Calculated properties

With DFT-r2SCAN, we obtain for the (C(Si)–N(O)) defect complex in α-quartz silica (charge 0, C1 symmetry, atom: the defect's N, with 1 C and 1 Si as neighbours) a largest wavenumber from the one-atom partial Hessian (rest of the lattice frozen) of 958 cm^-1, a single-atom vibrational frequency along the axis of intermediate stiffness with all other atoms frozen of 495 cm^-1 and an Einstein wavenumber along the softest principal axis (all other atoms fixed) of 357 cm^-1.
Calculations on the (N(Se)–Ta(W)) defect complex in 2H-tungsten diselenide [P6_3/mmc] (2H polytype, at the measured lattice, charge -1, Cs symmetry, atom: the defect's N, with 2 W and 1 Ta as neighbours) with DFT-r2SCAN yield a largest wavenumber from the one-atom partial Hessian (rest of the lattice frozen) of 590 cm^-1, a single-atom vibrational frequency along the axis of intermediate stiffness with all other atoms frozen of 573 cm^-1 and an Einstein wavenumber along the softest principal axis (all other atoms fixed) of 544 cm^-1.
With DFT-r2SCAN, we obtain for C on Si's site next to interstitial C in 4H-SiC [P63mc] (4H polytype, charge +1, Cs symmetry, atom: one of the defect's two C, with 3 C as neighbours) a largest wavenumber from the one-atom partial Hessian (rest of the lattice frozen) of 1123 cm^-1, a single-atom vibrational frequency along the axis of intermediate stiffness with all other atoms frozen of 848 cm^-1 and an Einstein wavenumber along the softest principal axis (all other atoms fixed) of 500 cm^-1.
Calculations on Nb on Hf's site next to interstitial H in monoclinic HfO2 [P21/c] (charge +1, C1 symmetry, atom: the defect's H, with 1 O and 1 Nb as neighbours) with DFT-r2SCAN yield a largest wavenumber from the one-atom partial Hessian (rest of the lattice frozen) of 3350 cm^-1, a single-atom vibrational frequency along the axis of intermediate stiffness with all other atoms frozen of 937 cm^-1 and an Einstein wavenumber along the softest principal axis (all other atoms fixed) of 774 cm^-1.